Computed values

S4 Se2 Zr3 (Cm, No. 8); r2SCAN+rVV10; average Zr-site bond length (6 nearest neighbors) 2.608 Å
Cu2FeSiS4 (I-42m); DFT-PBEsol (remark: not the ground state); magnetic moment per atom 0.50 μ_B/atom
Ir4 P4 S1 Te3 (R3, No. 146); DFT-HSE06; calculated energy band gap 1.66 eV
As1 Br6 Li2 Rb1 (R-3, No. 148); r2SCAN0; calculated lowest direct bandgap 4.887 eV
In4 N1 Sb3 (P3m1, No. 156); r2SCAN+SOC (remark: doubtful: it includes the strain energy of another functional's geometry); formation energy 0.09 eV per atom
Ta2WGe6 (C222); DFT (LDA); N(E) within ~0.2 eV of E_F 0.285 states/eV per atom
Ga1 Ti2 Zn1 (P4/mmm, No. 123); DFT-PBEsol; formation energy -0.40 eV per atom
Ge1 Mg2 Pd2 Sn3 Sr2 (C2, No. 5); DFT-PBEsol; longitudinal wave velocity of the polycrystalline aggregate 3.912 km/s; S-wave velocity of the polycrystalline material 2.014 km/s; θ_D^el 234.6 K